CdZn3SSe3 in P3m1 | r2SCAN+D4 | calculated bandgap energy: 1.41 eV
rhombohedral AgIrS₂ in R3̄m | SCAN | calculated bandgap energy: 0.65 eV
orthorhombic Sr₂CdAsSb in Cmc2₁ | SCAN | calculated bandgap energy: 0.60 eV
monoclinic Li₂Tl₂STe₃ in C2 | HSE06 | calculated bandgap energy: 1.34 eV
Rb2PdF6 in P-3m1, at 5 GPa | TASK | calculated bandgap energy: 2.68 eV
tetragonal MgHgTe₂ in P4̄m2 | PBEsol+D3 | calculated bandgap energy: 0.96 eV
tetragonal GeSi₂ in I4̄m2, ε_[001] = +1.2%, uniaxial | LDA | calculated bandgap energy: 0.37 eV
tetragonal Zr₃PdZn₂ in P4/mmm | vdW-DF2 | calculated bandgap energy: 0.00 eV
orthorhombic N₂O in Pnma | HSE06+D3(BJ) | calculated bandgap energy: 7.76 eV
trigonal Mg₂Zn₂SSe₃ in P3m1 | HSE06 | calculated bandgap energy: 2.73 eV
monoclinic Rb₄RuO₄ in C2/m, +2.25% [100]/[010] shear strain | WC | calculated bandgap energy: 0.20 eV
cubic Zn₃PtSn₈ in Pm3̄m | HISS | calculated bandgap energy: 0.00 eV
YPt3P in P4mm, -1% biaxial strain in the (001) plane | r2SCAN+SOC | calculated bandgap energy: 0.00 eV
tetragonal ZrPd₂Au in I4/mmm | HISS+SOC | calculated bandgap energy: 0.00 eV
TaCoNi2 in Fmmm | HSE12s | calculated bandgap energy: 0.00 eV
trigonal Hf₂TiPt₉ in P3̄m1, under biaxial strain of -2.25% in the (0001) plane, other dimensions fixed | r2SCAN | calculated bandgap energy: 0.00 eV
orthorhombic SrCa₃S₄ in Cmmm | DD-RSH-CAM | calculated bandgap energy: 4.20 eV
tetragonal Mg₆ZnGa in I4/mmm | HSE06 | calculated bandgap energy: 0.00 eV
monoclinic CsKLi₂ZrS₄ in P2 | HSE06 | calculated bandgap energy: 4.05 eV
cubic Ba₂AuBi in Fm3̄m | HSE06 | calculated bandgap energy: 0.78 eV
2H-WS₂, -4.5% uniaxial deformation along [11̄00], cell otherwise fixed | r2SCAN+D3(BJ) | calculated bandgap energy: 1.16 eV [lab value: unstrained WS2 (P63/mmc): band gap 1.35 eV (indirect, bulk)]
orthorhombic Mo₃WN₂ in Pmm2, ε_[001] = +2%, uniaxial | r2SCAN+SOC | calculated bandgap energy: 0.00 eV
InAl3N4 in P3m1, +2% uniaxial strain along [0001] | r2SCANh | calculated bandgap energy: 2.30 eV
orthorhombic BaSi₂ in Pnma | MVS | calculated bandgap energy: 1.18 eV [lab value: band gap 1.3 eV]
stannite Cu2ZnSiTe4 in I-42m, +1.5% uniaxial strain along [110], other dimensions held | GLLB-SC | calculated bandgap energy: 0.73 eV [lab value: unstrained Cu2ZnSiTe4 (stannite, I-42m): band gap 1.47 eV (300 K, direct)]
cubic Rb₂SeBr₆ in Fm3̄m, lattice fixed to that of Rb₂SeCl₆ | LDA | calculated bandgap energy: 0.62 eV
Sc2TiN3 in P-3m1 | HSE06 | calculated bandgap energy: 0.00 eV
Cd3Se2Te in P3m1 | PBEsol (remark: doubtful: the gap is so narrow that the bands may be crossed or inverted) | calculated bandgap energy: 0.06 eV
AgLiZnTe2 in P3m1 | HSE06 | calculated bandgap energy: 1.30 eV
Ge3SeTe2 in P3m1 | PBE0 | calculated bandgap energy: 1.36 eV
rhombohedral Ga₄SiGe₃O₁₄ in R3̄m | WC | calculated bandgap energy: 1.11 eV
CdHg2Zn2Te5 in R3m | B1WC | calculated bandgap energy: 0.74 eV